Calculated properties

Compound, Symmetry, Functional, Volume [Å³ per atom]
SmNi10Si2, P4/nmm, DFT (PBE), 12.1
Ba2TiSnO6, Pmm2, DFT (PBE), 14.1
BaAl2ZrO6, P4/mmm, DFT (PBE), 10.8
zinc-blende SiSn, -, GFN1-xTB (tight binding), 27.5